Computed values

SrLa₃Al₈ (Cm, monoclinic), neutral point defect V_La (next to 12 Al, 1 La and 3 Sr), 36-atom cell, from the pure elements by GGA-PBEsol → formation energy 2.18 eV
Al₇P₃As₃Sb (Imm2, orthorhombic), neutral point defect V_P (site 1 of 3), 28-atom cell, from the pure elements by optB88-vdW (remark: doubtful: it includes the strain energy of another functional's geometry) → formation energy 3.78 eV
Mg2RuSn (P63/mmc), neutral Mg-on-Ru antisite, 32-atom cell, from the pure elements by OFR2 (remark: doubtful: it includes the strain energy of another functional's geometry) → formation energy 0.57 eV
InAl7PAs7 (Cm), neutral H interstitial, 32-atom cell, from the pure elements by TM (remark: doubtful: it includes the strain energy of another functional's geometry) → formation energy 1.71 eV
In8Te3Se4S (P3m1), neutral Se vacancy (site 4 of 4), 48-atom cell, from the pure elements by rVV10 → formation energy 2.25 eV
Pd15AuIn4 (P4/mmm), neutral Pd vacancy (site 1 of 6), 40-atom cell, from the pure elements by SG4 (remark: doubtful: it includes the strain energy of another functional's geometry) → formation energy 1.45 eV
Ti2ZnAl3 (P63/mmc), neutral Al-on-Zn antisite, 36-atom cell, from the pure elements by vdW-DF2 (remark: doubtful: it includes the strain energy of another functional's geometry) → formation energy -0.25 eV
BaSr₂ZnF₈ (P2/m, monoclinic), neutral point defect V_F (3-fold site), 36-atom cell, from the pure elements by r2SCAN+rVV10 (remark: doubtful: it includes the strain energy of another functional's geometry) → formation energy 5.87 eV
LaScTl₂Se₄ (P2/m, monoclinic), neutral point defect La_Tl (site 1 of 2), 32-atom cell, from the pure elements by MACE-MPA-0 (machine-learned potential) → formation energy -1.78 eV
Nb₈Ge (Fmmm, orthorhombic), neutral point defect V_Nb (next to 2 Ge and 12 Nb), 36-atom cell, Ge-rich by GGA-PBEsol → formation energy 2.22 eV
YScSe₂ (P3̄m1, trigonal), neutral point defect Sc_Y, 36-atom cell, from the pure elements by HSE (remark: doubtful: it includes the strain energy of another functional's geometry) → formation energy 0.49 eV
Zr₂Sn (I4/mmm, tetragonal), neutral point defect V_Sn, 27-atom cell, Sn-rich by PET-MAD-S 1.6 (machine-learned potential) → formation energy 3.20 eV
Ca₂AgZn₂P₃ (P6₃/mmc, hexagonal), neutral point defect P_Ag, 48-atom cell, from the pure elements by LDA (remark: doubtful: it includes the strain energy of another functional's geometry) → formation energy 1.04 eV
Ba2MgAl7 (P-4m2), neutral Al vacancy (site 3 of 5), 30-atom cell, from the pure elements by r2SCAN+SOC (remark: doubtful: it includes the strain energy of another functional's geometry) → formation energy 1.18 eV
Zn₃In₂Ge₃N₈ (Pm, monoclinic), neutral point defect V_N (site 2 of 8), 32-atom cell, from the pure elements by vdW-DF2 (remark: doubtful: it includes the strain energy of another functional's geometry) → formation energy 2.09 eV
ordered Li₂S₀.₅Se₀.₅ (P4/mmm, tetragonal), neutral point defect Seᵢ, 48-atom cell, from the pure elements by r²SCAN → formation energy 1.91 eV
In2Ga2P3As (Amm2), neutral O interstitial, 32-atom cell, from the pure elements by HSE (remark: doubtful: it includes the strain energy of another functional's geometry) → formation energy -1.44 eV
Ni₅Ga₆ (C2/m, monoclinic), neutral point defect Oᵢ, 33-atom cell, Ni-rich by r2SCAN+rVV10 → formation energy 0.34 eV
Hf3GaC (Cmcm), neutral Hf interstitial, 30-atom cell, from the pure elements by LDA (remark: doubtful: it includes the strain energy of another functional's geometry) → formation energy 4.15 eV
Ta₂VRu₅ (Pbam, orthorhombic), neutral point defect v_V, 32-atom cell, from the pure elements by HSE (remark: doubtful: it includes the strain energy of another functional's geometry) → formation energy 4.50 eV
RhNiCu₂Al₄ (Amm2, orthorhombic), neutral point defect V_Rh, 32-atom cell, from the pure elements by r2SCAN+SOC (remark: doubtful: it includes the strain energy of another functional's geometry) → formation energy 2.12 eV
MnFe₂PtNi₂ (Pmmm, orthorhombic), neutral point defect V_Pt, 36-atom cell, from the pure elements by r²SCAN → formation energy 2.76 eV
SrInClBr₂ (P2₁/m, monoclinic), neutral point defect V_Cl, 30-atom cell, from the pure elements by GGA-PBEsol (remark: doubtful: a label or description may not fit the structure that was computed) → formation energy 3.20 eV
Ag₄SnBi (F4̄3m, cubic), neutral point defect V_Sn, 24-atom cell, from the pure elements by LDA (remark: doubtful: it includes the strain energy of another functional's geometry) → formation energy 1.25 eV